Calculated properties

According to r2SCAN, HfZrZn2In (Amm2, orthorhombic) has an unscreened Drude plasma energy of 3.50 eV, a minimum unscreened plasma energy over polarizations of 3.17 eV, a lowest plasmon energy of 14.51 eV, an α_s (opaque sample) of 46 %, a T_vis of a 10 nm film of 23 % and a hyperbolic window width of 0.00 eV.

According to r2SCAN, Sc5Pd6Cu (Immm, orthorhombic) has an unscreened Drude plasma energy of 4.90 eV, a minimum unscreened plasma energy over polarizations of 4.81 eV, a lowest plasmon energy of 10.60 eV, a Q_LSP (−ε′/ε″) at 633 nm of 0.48, an α_s (opaque sample) of 37 % and a T_vis of a 10 nm film of 49 %.

According to r2SCAN, UNi2P2 (I4/mmm, tetragonal) has an unscreened Drude plasma energy of 2.36 eV, a lowest plasmon energy of 17.73 eV, a Q_LSP (−ε′/ε″) at 633 nm of 0.11, an α_s (opaque sample) of 45 %, a T_vis of a 10 nm film of 29 % and a ⟨ε_2^inter⟩ (800–2500 nm) of 41.

At the r2SCAN+rVV10 level, Rb2Pd3P2 (C2, monoclinic) shows an unscreened Drude plasma energy of 2.79 eV, a minimum unscreened plasma energy over polarizations of 0.49 eV, a lowest plasmon energy of 2.27 eV, a transparency bandwidth above the plasmon resonance of 0.00 eV, an α_s (opaque sample) of 61 % and a T_vis of a 10 nm film of 60 %.

At the r2SCAN level, VRh6Ge (P4/mmm, tetragonal) shows an unscreened Drude plasma energy of 4.76 eV, a lowest plasmon energy of 23.06 eV, a Q_LSP (−ε′/ε″) at 633 nm of 0.28, an α_s (opaque sample) of 29 %, a T_vis of a 10 nm film of 7 % and a hyperbolic window width of 0.00 eV.

At the r2SCAN level, ScZn2Si2 (C2/m, monoclinic) shows an unscreened Drude plasma energy of 5.07 eV, a minimum unscreened plasma energy over polarizations of 3.31 eV, a lowest plasmon energy of 15.05 eV, an α_s (opaque sample) of 43 %, a T_vis of a 10 nm film of 23 % and a hyperbolic window width of 0.00 eV.

According to r2SCAN, Ag2Au4Zn (Cmmm, orthorhombic) has an unscreened Drude plasma energy of 7.75 eV, a minimum unscreened plasma energy over polarizations of 6.75 eV, a Q_LSP (−ε′/ε″) at 633 nm of 3.7, an α_s (opaque sample) of 18 %, a T_vis of a 10 nm film of 47 % and a hyperbolic window width of 0.00 eV.

According to r2SCAN, BiZr4N2S (P-6m2, hexagonal) has an unscreened Drude plasma energy of 4.02 eV, a minimum unscreened plasma energy over polarizations of 3.18 eV, a lowest plasmon energy of 18.42 eV, a Q_LSP (−ε′/ε″) at 633 nm of 0.21, an α_s (opaque sample) of 41 % and a T_vis of a 10 nm film of 26 %.

At the r2SCAN level, Ti2RuCu (P4/mmm) shows an unscreened Drude plasma energy of 4.41 eV, a minimum unscreened plasma energy over polarizations of 4.22 eV, a lowest plasmon energy of 14.98 eV, an α_s (opaque sample) of 44 %, a T_vis of a 10 nm film of 20 % and a hyperbolic window width of 0.00 eV.

According to r2SCAN, Ca5Ag2Zn (I4/mcm) has an unscreened Drude plasma energy of 3.21 eV, a minimum unscreened plasma energy over polarizations of 3.12 eV, a lowest plasmon energy of 4.12 eV, a transparency bandwidth above the plasmon resonance of 0.00 eV, a Q_LSP (−ε′/ε″) at 633 nm of 1.6 and an α_s (opaque sample) of 25 %.

According to r2SCAN, Hf3Ga3Al2 (Cmcm, orthorhombic) has an unscreened Drude plasma energy of 2.80 eV, a minimum unscreened plasma energy over polarizations of 2.57 eV, a lowest plasmon energy of 16.64 eV, an α_s (opaque sample) of 44 %, a T_vis of a 10 nm film of 21 % and a hyperbolic window width of 0.00 eV.

At the r2SCAN level, Ca3Au7Si4 (C2/m, monoclinic) shows an unscreened Drude plasma energy of 3.89 eV, a minimum unscreened plasma energy over polarizations of 2.76 eV, a lowest plasmon energy of 12.68 eV, an α_s (opaque sample) of 44 %, a T_vis of a 10 nm film of 24 % and a hyperbolic window width of 0.00 eV.

At the r2SCAN+rVV10 level, Pt2RhTe6 (P-31m) shows an unscreened Drude plasma energy of 4.02 eV, a minimum unscreened plasma energy over polarizations of 3.20 eV, a lowest plasmon energy of 19.09 eV, a Q_LSP (−ε′/ε″) at 633 nm of 0.04, an α_s (opaque sample) of 41 % and a T_vis of a 10 nm film of 17 %.

At the r2SCAN level, Ta2WGa2 (P4/mbm, tetragonal) shows an unscreened Drude plasma energy of 2.51 eV, a minimum unscreened plasma energy over polarizations of 2.11 eV, a lowest plasmon energy of 20.16 eV, an α_s (opaque sample) of 44 %, a T_vis of a 10 nm film of 24 % and a hyperbolic window width of 0.00 eV.

According to r2SCAN, YPd4In8 (I4/mmm) has an unscreened Drude plasma energy of 4.53 eV, a minimum unscreened plasma energy over polarizations of 4.34 eV, a lowest plasmon energy of 12.11 eV, a Q_LSP (−ε′/ε″) at 633 nm of 0.24, an α_s (opaque sample) of 37 % and a T_vis of a 10 nm film of 20 %.

According to r2SCAN, Ca2Rh5Ga2Sn (P4/mbm, tetragonal) has an unscreened Drude plasma energy of 2.80 eV, a minimum unscreened plasma energy over polarizations of 2.53 eV, a lowest plasmon energy of 12.53 eV, a Q_LSP (−ε′/ε″) at 633 nm of 0.12, an α_s (opaque sample) of 47 % and a T_vis of a 10 nm film of 29 %.